Simulation summary

r2SCAN predicts that hcp cobalt (+1.6% biaxial strain parallel to (0001), zero out-of-plane strain) (remark: doubtful) has an E_strained − E_unstrained of 9.431 meV/atom. rev-vdW-DF2 predicts that orthorhombic germanium monosulfide in Pnma, No. 62 (uniaxially strained by +2% along [010]) has an E_strained − E_unstrained of 1.325 meV/atom and a uniaxial tensile stress (negative in compression) of 1.153 GPa. PET-OMat-S (machine-learned potential) predicts that CoPt3Ni2Cu6 in Pmm2 (+1.2% biaxial strain in the (100) plane) has an E_strained − E_unstrained of 3.152 meV/atom and an average in-plane normal stress (+ tensile, − compressive) of 3.339 GPa. PBEsol gives Rb₂KAsF₆ in Fm3̄m, No. 225 (+2.25% [001]/[110] shear strain) an E_strained − E_unstrained of 0.106 meV/atom and a shear component of the stress tensor of 0.067 GPa. SevenNet-0 (machine-learned potential) gives In₂AlAsSb₂ in Imm2, No. 44 ((001)-plane biaxial strain: -1.5%) an E_strained − E_unstrained of 2.316 meV/atom and an average in-plane normal stress (+ tensile, − compressive) of -0.783 GPa. PET-MAD-S 1.6 (machine-learned potential) predicts that AuNiPdSn in P3m1 (-2.4% biaxial strain in the (11-20) plane) has an E_strained − E_unstrained of 8.853 meV/atom and an average in-plane normal stress (+ tensile, − compressive) of -3.481 GPa. PET-OMat-S (machine-learned potential) gives MgZn₇S₆Se₂ in P3m1, No. 156 ((0001)-plane biaxial strain: -1.5%) an E_strained − E_unstrained of 4.050 meV/atom and an average in-plane normal stress (+ tensile, − compressive) of -2.062 GPa. PET-OMAD-S (machine-learned potential) gives Ge₃Si₁₃ in Cm, No. 8 ((001)-plane biaxial strain: -1.6%) an E_strained − E_unstrained of 5.243 meV/atom and an average in-plane normal stress (+ tensile, − compressive) of -2.580 GPa. AM05 predicts that B₄As₃Sb in Cm, No. 8 ((001)-plane biaxial strain: -3%) has an E_strained − E_unstrained of 26.32 meV/atom and an average in-plane normal stress (+ tensile, − compressive) of -9.930 GPa. PET-MAD-S 1.6+D3(BJ) (machine-learned potential) gives Hf₃Si₃N₈ in R3, No. 146 (uniaxially strained by +0.75% along [0001]) an E_strained − E_unstrained of 0.702 meV/atom and a uniaxial tensile stress (negative in compression) of 2.588 GPa. PET-OMAD-S (machine-learned potential) gives an atomically thin sheet of Hf₄TiSe₁₀ (biaxial strain ε∥ = -1%) an E_strained − E_unstrained of 1.695 meV/atom and a mean in-plane 2D stress (positive = tensile) of -0.714 N/m. non-SCC DFTB (tight binding) predicts that beta-Si3N4 in P63/m (-1.6% biaxial strain in the (10-10) plane) has an E_strained − E_unstrained of 8.400 meV/atom and an average in-plane normal stress (+ tensile, − compressive) of -8.109 GPa. PBE predicts that hexagonal tungsten trioxide in P6/mmm, No. 191 (+4.5% [112̄0]/[11̄00] shear strain) has an E_strained − E_unstrained of 13.83 meV/atom and a shear component of the stress tensor of 6.366 GPa. PBEsol gives an atomically thin sheet of Hf₃SnSe₂S₆ (biaxial strain ε∥ = +0.75%) an E_strained − E_unstrained of 1.174 meV/atom and a mean in-plane 2D stress (positive = tensile) of 0.651 N/m. rigid-ion Morse (force field) predicts that wadsleyite (magnesium orthosilicate) (+1% axial strain along [001] at fixed cross-section) has an E_strained − E_unstrained of 0.691 meV/atom and a uniaxial tensile stress (negative in compression) of 2.195 GPa. EAM (force field) gives FeCoPtNi in Pmmm, No. 47 (uniaxially strained by -1.5% along [010]) an E_strained − E_unstrained of 0.491 meV/atom and a uniaxial tensile stress (negative in compression) of -0.853 GPa.